Computed values

Q: What does r²SCAN give for an O atom (bonded to 1 In and 2 Ga; to 2 In and 2 Ga without the defect; 2.91 Å from the defect) at an O vacancy (charge 0; the missing O was bonded to 2 In and 2 Ga; nearest metals In at 1.8 Å, Ga at 1.8 Å, In at 2.1 Å, Ga at 2.3 Å and Ga at 3.7 Å) in a-InGaO (In:Ga = 2:1) (remark: not checked against measurements; a learned potential made the glass; with the core hole its sign may differ)?
A: The initial-state O 1s binding-energy shift (relative to its element's mean in the defect-free film) is -0.02 eV and the initial-state O 1s binding-energy shift (relative to the same atom without the defect) is 0.05 eV.

Task: estimate the r²SCAN result for an O atom (bonded to 2 In and 2 Zn; 3.17 Å from the defect) at an O vacancy (charge 0; the missing O was bonded to 3 In and 1 Zn; nearest metals Zn at 1.6 Å, In at 2.1 Å, In at 2.3 Å, In at 2.8 Å and In at 2.9 Å) in non-crystalline In–Ga–Zn oxide with [In]:[Ga]:[Zn] = 5:1:6 (remark: such values missed their lab check; a learned potential made the glass).
Answer: quadrupole coupling C_Q of ¹⁷O 2.14 MHz and field-gradient asymmetry η 0.57

Task: estimate the optB88-vdW//rev-vdW-DF2 result for the reaction SiI3CH3* → CH3* + SiI3* on Si/Ti-terminated C54-TiSi2(131) (axes a < b < c) (remark: not checked against measurements; an adsorbate has partly split).
Answer: reaction energy (each species adsorbed separately) -0.09 eV

Task: estimate the r²SCAN on HSE06 geometries result for an Al–Al defect pair (Al_B–Al_B) in h-BN (P6_3/mmc, #194) (at the measured lattice, charge +1, spin 1/2, about C2 symmetry, nucleus: N with 2 B at 1.42 to 1.43 Å and 1 Al at 1.77 Å, 2.63 Å from the atom with the most spin, mean of 2 alike).
Answer: quadrupole coupling eQVzz/h of ¹⁴N -1.42 MHz and net spin on the atom (in its Voronoi cell) 0.097 electrons

Q: What does RPBE//rev-vdW-DF2 give for adsorbed Al(CH3)2Cl on θ-CuAl2(101) with mixed Al/Cu termination (remark: the same calculation in rev-vdW-DF2 missed its lab check)?
A: The adsorption energy (negative if bound) is -0.47 eV and the formation energy (against Al(s), CH4(g), HCl(g) and H2(g)) is -0.22 eV.

Q: What does HSE06 on r²SCAN geometries give for an O atom (bonded to 2 In and 2 Zn; 2.76 Å from the defect) at interstitial H (charge +1; as a hydroxyl; nearest metals Zn at 2.3 Å, Ga at 2.5 Å, Ga at 2.6 Å, Zn at 2.7 Å and Ga at 3.1 Å) in non-crystalline In–Ga–Zn oxide with [In]:[Ga]:[Zn] = 1:3:6 (remark: such values missed their lab check; a learned potential made the glass)?
A: The quadrupole coupling C_Q of ¹⁷O is -2.89 MHz.

Task: estimate the TASK result for an O vacancy near the interface of orthorhombic Hf0.5Zr0.5O2(100) on amorphous Al2O3 (2.9 Å from interface 2 in a-Al2O3, coordinated by 3 Al) (remark: one site in one model; one charge is only metastable; the glass itself may hold the carrier; a lower structure may be missing; the same calculation in HSE06 missed its lab check).
Answer: transition level above valence band of orthorhombic Hf0.5Zr0.5O2 (+2/+1) 5.81 eV

Q: What does r²SCAN+rVV10 give for an O vacancy near the interface of amorphous Al2O3 on SnO(001) (2.7 Å into the amorphous Al2O3 from interface 1, total charge 0, reaction: the O vacancy + H2 → 2 H on its cations) (remark: one path at one site in one model; the products have a lower arrangement; not checked against measurements)?
A: The reverse barrier is 1.52 eV and the reaction energy (final less initial state) is -1.03 eV.

Task: estimate the harmonic transition-state theory on RPBE//rev-vdW-DF2 result for the reaction Ni(EtCp)2* → Ni(EtCp)* + (EtCp)* on Ni/Si-terminated NiSi(111) precovered with 5.2 Cl per nm² (slab area 1.54 × 10⁻¹⁴ cm² per cell) (remark: the layer rearranges into a higher form than its reference, and a lower one may exist; the search may have missed a lower arrangement of the layer; a lower path may have been missed; DFT didn't follow the whole path; the saddle is mainly another motion than the bond's breaking; may be too fast, as any rise to the separated fragments isn't counted; the reactant is unbound in this method, so this means little).
Answer: log10 of the forward rate constant in s⁻¹ (200 °C) -3.8, log10 of the forward rate constant in s⁻¹ (300 °C) -1.0 and log10 of the forward rate constant in s⁻¹ (400 °C) 1.0

Q: What does LAK on r²SCAN geometries give for an In atom (bonded to 6 O; 3.83 Å from the defect) at an O vacancy holding one H (charge +1; as H on metal; the missing O was bonded to 2 In and 1 Ga; nearest metals In at 1.9 Å, In at 2.1 Å, Ga at 2.7 Å, Ga at 3.1 Å and Ga at 3.4 Å) in non-crystalline In–Ga–Zn oxide with [In]:[Ga]:[Zn] = 3:2:1 (remark: such values missed their lab check, which had only other elements; a learned potential made the glass)?
A: The quadrupole coupling C_Q of ¹¹⁵In is -132 MHz.

Q: What does binary-encounter-Bethe (BEB) theory on G0W0 levels//ωB97X-D3(BJ) give for gaseous FeCp(SiH3)(CO) (name: carbonyl(cyclopentadienyl)(silyl)iron) (remark: not checked against measurements)?
A: The peak total electron-impact ionization cross section is 22.8 Å² and the electron energy at the peak of the ionization cross section is 80 eV.

Task: estimate the HSE06 ΔSCF on r²SCAN+rVV10 geometries result for a C atom (in C4H12HfN2; bonded to 3 H and N; C-N 1.47 Å; one of 3 alike) of the adsorbed product of the step Hf(NMe2)3* → Hf(NMe2)2* + NMe2* (earlier: Hf(NMe2)4 dissociates at its bond to NMe2) on wurtzite (B4) ZnO with a bare (10-10) surface (areal coverage of 0.75 per square nanometer) (remark: not checked against measurements; bonds had lengthened beforehand, which the equation doesn't show; the product may have lower forms).
Answer: core-level C 1s binding-energy shift (relative to C bonded to 3 H and N in gaseous Hf(NMe2)4, a mean over 8 such atoms) -0.24 eV

Task: estimate the r²SCAN+rVV10 result for an In atom (in a molecule with no bond to the surface; bonded to 3 C) of intact adsorbed InMe3 on Ru(0001) with 1 ML of H in fcc sites (areal coverage of 0.99 per square nanometer).
Answer: bond length In-C 2.18 Å and height above the adsorbate-free surface's top heavy atom 3.4 Å

Task: estimate the HSE06-D3(BJ)//r²SCAN+rVV10 result for the etch step *HfCl + HCl(g) → *HfCl-Cl + H (on 1 O), where Cl is shared with Hf (HCl splitting its H-Cl bond; once the site has reacted with 1 HCl) on bare monoclinic HfO2(001) (1.06 nm² cell) (remark: not checked against measurements; the surface is metastable, as it has a lower form).
Answer: adsorption energy before reaction (negative if bound) -0.31 eV and reaction energy (from the separated reactants to the product) -1.13 eV

Task: estimate the r²SCAN result for W diffusion along the coincidence interface of Mo(001) with TiN(001) (8:9 lattice match, 45° rotation, strains of -0.7% and -0.7% in TiN) (remark: this method missed its lab check; an idealized interface).
Answer: segregation energy from its most stable site in bulk Mo (negative if bound) 0.15 eV

Task: estimate the ωB97X-D3(BJ) result for gaseous LaCl3(CO)⁺ (doublet, cation of: carbonyltrichlorolanthanum).
Answer: Hirshfeld charge on the La atom 1.06 e, least positive Hirshfeld charge on one Cl atom -0.21 e, most positive Hirshfeld charge on one Cl atom -0.02 e, Hirshfeld charge on the carbonyl ligand 0.20 e, Hirshfeld spin population on the La atom 0.01 and lowest Hirshfeld spin population on one Cl atom 0.00

Q: What does r²SCAN+rVV10 give for β-Si3N4(10-10) with 4.5 NH2 and 4.5 NH per nm², after replacing 0.8 NH2 per nm² by Br (1.32 nm² cell)?
A: The shift of the vacuum level from the unmodified surface (against the potential deep in the slab) is 0.40 eV.

Q: What does rev-vdW-DF2 give for the band of the bend of OH bonded to two Zn (mixed with the bend of OH bonded to Ga; the higher in wavenumber of 2 such; one mode per cell) at the reacting site after the step O-H* + AlMe3 → O-AlMe2* + CH4 on amorphous InGaZnO4 with a surface OH density of 6.9 nm⁻² (computational cell 1.2 nm² in area) (remark: such values missed their lab check in r2SCAN+rVV10; one small patch, and a learned potential made the glass; the product may have lower forms)?
A: The harmonic wavenumber is 865 cm-1.

Q: What does ωB97X-D3(BJ) give for the gas-phase ligand exchange Ni(CH2CHCH2)Cp + SiH(CH3)3 → NiHCp + Si(CH2CHCH2)(CH3)3?
A: The activation entropy at 298 K and 1 bar (from separated reactants, triplet path) is -172.9 J/(mol K) and the zero-point contribution to the activation enthalpy (from separated reactants, triplet path) is 1.8 kJ/mol.

Task: estimate the rev-vdW-DF2//r²SCAN+rVV10 result for the etch step *GeF2 + *O + HF(g) + HF(g) → *GeF2-F + *O-H + HF(g) (HF splitting its H-F bond over GeF2 and O, with a second HF as the proton's relay) on fluorinated rutile GeO2(110) slab with a terminal F density of 5.6 nm⁻² and a bridging F density of 5.6 nm⁻² (initial-state d(Ge–O) = 1.84, 1.84, 1.86, 1.86 Å, d(Ge–F) = 1.92, 1.92 Å, 1.07 nm² surface cell) (remark: not checked against measurements; other bonds change too; sensitive to the slab's thickness; the product isn't quite the equation's).
Answer: reaction energy (from the separated reactants to the separated products) 1.54 eV, reaction energy (from the separated reactants to the adsorbed products, before desorption) 1.19 eV and desorption energy of the gaseous product 0.34 eV

Task: estimate the HSE06 result for C_O accompanied by added F near the interface of an a-SiO2 layer on a-InGaZnO4 (model #2) (at a depth of 6.6 Å in amorphous InGaZnO4 from interface 1) (remark: one site in one model; shallow levels aren't counted; includes a wider rearrangement of the stack).
Answer: stable charge with the Fermi level at the VBM of amorphous InGaZnO4 5 e and stable charge with the Fermi level at the CBM of amorphous InGaZnO4 3 e

Q: What does rev-vdW-DF2//r²SCAN+rVV10 give for the ligand transfer F* + SiCl(CH3)3 → Cl* + SiF(CH3)3, which hands Cl to a top Al atom (originally bonded to 5 F) on α-AlF3(01-12) at its fivefold site (1.92 nm² cell) (remark: r2SCAN+rVV10 missed its lab check on barriers)?
A: The activation barrier (from the adsorbed state) is 0.62 eV, the transition-state energy (relative to the separated reactants) is -0.35 eV and the reverse barrier (from the adsorbed products) is 0.57 eV.

Q: What does ωB97X-D3(BJ) give for the product complex of the gas-phase silylation NiCp(NO) + SiH4 → Ni(SiH3)(NO) + CpH (singlet) (remark: spin-contaminated)?
A: The entropy at 298 K and 1 bar relative to the separated reactants is -114.6 J/(mol K), the N-Si distance (additional bond between the two reactants) is 2.88 Å, the N-Si Mayer bond order (additional bond between the two reactants) is 0.19, the total Hirshfeld charge on the first reactant's atoms is 0.10 e and the magnitude of the net spin population on the first reactant's atoms is 0.04.

Task: estimate the PBEsol ΔSCF on r²SCAN geometries result for an Ir dopant on an In site in cubic InP (F-43m, #216) (charge +2, atom: In with 4 P at 2.54 to 2.66 Å, 4.1 Å from the defect) (remark: such values missed their lab check, which had only other elements; one k-point can split like atoms by about 0.3 eV).
Answer: core-level In 3d binding-energy shift (relative to the perfect crystal) 0.35 eV